bare W(110) surface, (tert-butylimido)tris(dimethylamido)tantalum adsorbed on a full inhibitor layer of aniline (bound by aniline → C6H6N* + ½ H2; 2.7 per nm²), 1.48 nm² supercell, gas pressure 10 Pa by transition-state theory on optB88-vdW//r2SCAN+rVV10 (remark: not checked against measurements; with estimated vibrations) → log10 of the equilibrium fractional coverage by the intact molecule at 250 °C, ignoring reactions -5.4
bare Ru(0001), reaction TiI4 → TiI3* + I* at a full inhibitor layer of aniline (bound by aniline → C6H6N* + ½ H2; 1.9 per nm²), less one molecule per cell,, 1.57 nm² cell, gas at 10 Pa by transition-state theory on rev-vdW-DF2//r2SCAN+rVV10 (remark: not checked against measurements; an unconfirmed saddle; other bonds change too; with estimated vibrations) → log10 of the site-normalized net reaction rate in s⁻¹ at 250 °C, with competing channels neglected 4.0, log10 of the site-normalized net reaction rate in s⁻¹ at 400 °C, with competing channels neglected 3.9, log10 of the site-normalized net reaction rate in s⁻¹ at 550 °C, with competing channels neglected 3.9